According to r²SCAN, Mn₆SnBi intermetallic (P6̄m2, hexagonal) has a magnetic moment of 2.28 μB/atom.
According to WC, antiperovskite Co₃SnC (+2.4% equibiaxial strain in (001), other strain components zero) has a magnetic moment of 0.37 μB/atom.
According to rSCAN, TiCrN₂ (titanium chromium nitride) (P3̄m1, trigonal) has a magnetic moment of 0.66 μB/atom.
At the PW91 level, FeCo₂Pd intermetallic (P4mm, tetragonal) (+3.6% equibiaxial strain in (110), other strain components zero) shows a magnetic moment of 1.68 μB/atom.
At the GGA-PBE level, Co3Cu3Cd2N2 (P-4m2) (+2.4% biaxial strain in the (001) plane) shows a magnetic moment of 0.22 μB/atom.
According to GGA-PBEsol, Li4CoCuIn2 (R3m) (+1.5% biaxial strain in the (11-20) plane, other dimensions held) has a magnetic moment of 0.05 μB/atom.
According to r²SCAN, Sr₂SnMnO₆ (strontium tin manganese oxide) (P4/mmm, tetragonal) (remark: not the ground state) has a magnetic moment of 0.31 μB/atom.
According to LDA, Ge₂V₂Te₅ (P3̄m1, trigonal) (strained +4.5% in shear between [11̄00] and [112̄0]) has a magnetic moment of 0.45 μB/atom.
According to GGA-PBEsol, K₂WCuF₆ (potassium tungsten copper fluoride) (Fm3̄m, cubic) has a magnetic moment of 0.30 μB/atom.
According to GGA-PBE, Mn₃SnN (manganese tin nitride) (R3̄m, rhombohedral) (+0.5% equibiaxial strain in (0001)) has a magnetic moment of 0.00 μB/atom. When unstrained Mn3SnN (perovskite, Pm-3m) is measured, the saturation moment per atom is 0.396 μB (ferromagnetic, per Mn atom).
According to PBE+U, Cs₂K₄Ni₂O₅ (cesium potassium nickel oxide) (P4₂/mnm, tetragonal) has a magnetic moment of 0.00 μB/atom.
According to GGA-PBE, KNaCo₄Se₄ (potassium sodium cobalt selenide) (C2/m, monoclinic) (+0.75% equibiaxial strain in (001)) has a magnetic moment of 0.42 μB/atom.
At the r²SCAN+rVV10 level, Be12Cr (I4/mmm) shows a magnetic moment of 0.15 μB/atom. In experiments on Be12Cr (I4/mmm), the saturation moment per atom is 0.023 μB (Mn12Th type).
At the GGA-PBEsol level, BaSrFeBiO₆ (F4̄3m, cubic) (+1.2% equibiaxial strain in (001)) (remark: not the ground state) shows a magnetic moment of 0.30 μB/atom.
According to optB88-vdW, tetragonal double perovskite Sr₂IrCoO₆ has a magnetic moment of 0.55 μB/atom.
According to LDA, NiCr₂O₄ (nickel chromium oxide) (Fd3̄m, cubic) (-1.5% strain applied along the [001] axis) has a magnetic moment of 0.57 μB/atom. In the lab, unstrained NiCr2O4 (spinel, Fd-3m) shows a saturation moment per atom of 0.043 μB.
At the LDA level, NaVSe₂ (sodium vanadium selenide) (R3̄m, rhombohedral) shows a magnetic moment of 0.50 μB/atom.
At the r²SCAN level, MoCo₂ intermetallic (P6₃/mmc, hexagonal) (same cell size and shape as TaCo₂) shows a magnetic moment of 1.19 μB/atom.
At the r²SCAN+rVV10 level, CrF2 (P21/c) (+2.4% biaxial strain in the (100) plane) shows a magnetic moment of 1.33 μB/atom.
According to r²SCAN, MoVTe₄ (molybdenum vanadium telluride) (P6̄m2, hexagonal) (+1.5% equibiaxial strain in (0001), other strain components zero) has a magnetic moment of 0.17 μB/atom.
According to GGA-PBEsol, Cr₃Si (chromium silicide) (Fm3̄m, cubic) (+1% equibiaxial strain in (110)) has a magnetic moment of 0.28 μB/atom.
According to LDA, MnFeGaAs (manganese iron gallium arsenide) (P2₁, monoclinic) (+0.75% equibiaxial strain in (010)) has a magnetic moment of 0.78 μB/atom.
According to GGA-PBE, Mn₃PtPdNi intermetallic (Pmm2, orthorhombic) (remark: not the ground state) has a magnetic moment of 2.22 μB/atom.
At the GGA-PBE level, MnFe2Pd2Ni7 (Pmm2) (+1.6% uniaxial strain along [010], other dimensions held) shows a magnetic moment of 1.22 μB/atom.